Simulation summary

formula & space group & theory & result & measured \\
\hline
CsPrSe2 & R-3m & r2SCAN+rVV10 & density ρ 5.16 g/cm3; formation energy ΔE$_{cp}$ relative to the most competing phases -121 meV atom⁻¹ & - \\
ordered MgTe$_{0.75}$Se$_{0.25}$ & P$\bar{4}$m2 & r2SCAN+rVV10 & density ρ 3.70 g/cm3; formation energy ΔE$_{cp}$ relative to the most competing phases 19 meV atom⁻¹; cohesive energy E$_{c}$ 3.31 eV per atom & - \\
SnMgLi$_{2}$S$_{4}$ & Pmn2$_{1}$ & r2SCAN+rVV10 & density ρ 2.70 g/cm3; formation energy ΔE$_{cp}$ relative to the most competing phases 6 meV atom⁻¹; cohesive energy E$_{c}$ 3.82 eV per atom & - \\
V$_{15}$TaP$_{64}$ & C2 & r2SCAN & density ρ 3.66 g/cm3; formation energy ΔE$_{cp}$ relative to the most competing phases 9 meV atom⁻¹; cohesive energy E$_{c}$ 4.12 eV per atom & - \\
In2SeS & R3m & optB86b-vdW & density ρ 5.03 g/cm3; formation energy ΔE$_{cp}$ relative to the most competing phases 15 meV atom⁻¹ & - \\
Sr3Ni3Si7 & Amm2 & r2SCAN & density ρ 4.57 g/cm3; cohesive energy E$_{c}$ 4.49 eV per atom; Fermi-level density of states 0.341 per eV per atom & - \\
MgTiAu2 & Fm-3m & r2SCAN & density ρ 11.30 g/cm3; formation energy ΔE$_{cp}$ relative to the most competing phases 42 meV atom⁻¹; cohesive energy E$_{c}$ 3.81 eV per atom; Fermi-level density of states 0.62 per eV per atom & - \\
Ga15IrSe40 & P1 & r2SCAN+rVV10 & density ρ 5.10 g/cm3; formation energy ΔE$_{cp}$ relative to the most competing phases 55 meV atom⁻¹; cohesive energy E$_{c}$ 3.31 eV per atom & - \\
Ca$_{4}$NF$_{5}$ & P2/m & r2SCAN+rVV10 & density ρ 3.18 g/cm3; formation energy ΔE$_{cp}$ relative to the most competing phases 49 meV atom⁻¹; cohesive energy E$_{c}$ 5.26 eV per atom & - \\
C40 CrSi2 & P6222 & r2SCAN & density ρ 5.17 g/cm3; formation energy ΔE$_{cp}$ relative to the most competing phases 21 meV atom⁻¹; cohesive energy E$_{c}$ 4.52 eV per atom & density 4910 kg/m³, or 4.91 g/cm³ (C40) \\
Rh2ZrSi & Cmcm & r2SCAN & density ρ 8.80 g/cm3; formation energy ΔE$_{cp}$ relative to the most competing phases 22 meV atom⁻¹; cohesive energy E$_{c}$ 6.33 eV per atom; Fermi-level density of states 0.52 per eV per atom & - \\
Ca5P8 & C2/m & r2SCAN & density ρ 2.55 g/cm3; formation energy ΔE$_{cp}$ relative to the most competing phases -42 meV atom⁻¹; cohesive energy E$_{c}$ 3.98 eV per atom & - \\
Tl$_{2}$SbAsO$_{6}$ & R3 & r2SCAN+rVV10 & density ρ 7.13 g/cm3; formation energy ΔE$_{cp}$ relative to the most competing phases 13 meV atom⁻¹; cohesive energy E$_{c}$ 4.11 eV per atom & - \\
Sn$_{4}$Ra$_{4}$O$_{11}$ & Amm2 & r2SCAN & density ρ 8.51 g/cm3; formation energy ΔE$_{cp}$ relative to the most competing phases 45 meV atom⁻¹; cohesive energy E$_{c}$ 4.89 eV per atom & - \\
IrAc$_{6}$O$_{12}$ & R$\bar{3}$ & r2SCAN+rVV10 & density ρ 8.75 g/cm3; formation energy ΔE$_{cp}$ relative to the most competing phases 15 meV atom⁻¹; cohesive energy E$_{c}$ 6.49 eV per atom & - \\
NdCu6In6 & Immm & r2SCAN & density ρ 8.76 g/cm3; formation energy ΔE$_{cp}$ relative to the most competing phases 6 meV atom⁻¹; Fermi-level density of states 0.22 per eV per atom & - \\